## a-Ta₀.₅₈Si₀.₂₅Hf₀.₁₇O₂.₂₉
r2SCAN+rVV10 results
remark: a learned potential made the glass
mass density: 6.213 g/cm3
E: 78.1 GPa
average cation CN: 5.20
bond length averaged over all bonds: 1.905 Å
energy of formation from the elements: -3.09 eV/atom

## amorphous silicon magnesium oxynitride (Mg/(Si+Mg) = 0.23, N/(N+O) = 0.32)
r2SCAN+rVV10 results
remark: a learned potential made the glass
mass density: 2.771 g/cm3
E: 125 GPa
average cation CN: 4.16
bond length averaged over all bonds: 1.775 Å
energy of formation from the elements: -2.31 eV/atom

## amorphous As14Ge5Sb5Se76
r2SCAN+rVV10 results
remark: a learned potential made the glass
mass density: 4.416 g/cm3
E: 14.0 GPa
average coordination number: 2.30
bond length averaged over all bonds: 2.425 Å
energy of formation from the elements: -0.0286 eV/atom

## amorphous silicon aluminum oxynitride (Al/(Si+Al) = 0.05, N/(N+O) = 0.53)
r2SCAN+rVV10 results
remark: a learned potential made the glass
mass density: 2.827 g/cm3
E: 176 GPa
average cation CN: 4.02
bond length averaged over all bonds: 1.704 Å
energy of formation from the elements: -1.87 eV/atom

## amorphous aluminum yttrium oxynitride (Y/(Al+Y) = 0.5, N/(N+O) = 0.29)
r2SCAN+rVV10 results
remark: a learned potential made the glass
mass density: 4.192 g/cm3
E: 117 GPa
average cation CN: 4.98
bond length averaged over all bonds: 2.120 Å
energy of formation from the elements: -2.90 eV/atom

## a-In₀.₆₂Mg₀.₂₉Ga₀.₀₉O₁.₃₅
r2SCAN+rVV10 results
remark: a learned potential made the glass
mass density: 5.888 g/cm3
E: 116 GPa
average cation CN: 5.27
bond length averaged over all bonds: 2.103 Å
energy of formation from the elements: -2.06 eV/atom

## amorphous Sb24Se76
a learned potential results
mass density: 4.930 g/cm3
atomic density (N): 33.27 atoms/nm³

## a-Hf₀.₅₉Si₀.₂₂Ta₀.₁₃La₀.₀₆O₂.₀₄
r2SCAN+rVV10 results
remark: a learned potential made the glass
mass density: 7.511 g/cm3
E: 114 GPa
average cation CN: 5.77
bond length averaged over all bonds: 2.047 Å
energy of formation from the elements: -3.46 eV/atom

## amorphous Si65Ca35 oxide
r2SCAN+rVV10 results
remark: a learned potential made the glass
mass density: 2.611 g/cm3
E: 64.3 GPa
average cation CN: 4.66
bond length averaged over all bonds: 1.959 Å
energy of formation from the elements: -3.13 eV/atom

## a-Zr₀.₃Hf₀.₂₈Si₀.₂₂Ti₀.₂O₂
r2SCAN+rVV10 results
remark: a learned potential made the glass
mass density: 5.690 g/cm3
E: 121 GPa
average cation CN: 5.67
bond length averaged over all bonds: 2.005 Å
energy of formation from the elements: -3.43 eV/atom

## amorphous Hf78Ba22 oxide
r2SCAN+rVV10 results
remark: a learned potential made the glass
mass density: 8.195 g/cm3
E: 98.5 GPa
average cation CN: 6.43
bond length averaged over all bonds: 2.282 Å
energy of formation from the elements: -3.65 eV/atom

## a-Si₀.₄₉Al₀.₂₆Ba₀.₂₅O₁.₆₂
r2SCAN+rVV10 results
remark: a learned potential made the glass
mass density: 3.451 g/cm3
E: 65.5 GPa
average cation CN: 4.90
bond length averaged over all bonds: 2.114 Å
energy of formation from the elements: -3.16 eV/atom